With PET-OMat-S (machine-learned potential), we obtain for InBi3Se2Te4 (Imm2) a lowest optical-branch frequency at the BZ center (negative for an imaginary mode) of -59.12 cm⁻¹.
Calculations on ordered Cd0.5Hg0.5S0.5Se0.5 (P3m1) with DFT-r2SCAN yield a lowest optical-branch frequency at the BZ center (negative for an imaginary mode) of 24.65 cm⁻¹.
Calculations on HfPd2Cu (P4/mmm) with PET-MAD-S 1.6 (machine-learned potential) yield a lowest optical-branch frequency at the BZ center (negative for an imaginary mode) of 105.4 cm⁻¹.
With DFT-PBEsol, we obtain for Mg5Ru4In (P4/mmm) a lowest optical-branch frequency at the BZ center (negative for an imaginary mode) of 66.25 cm⁻¹.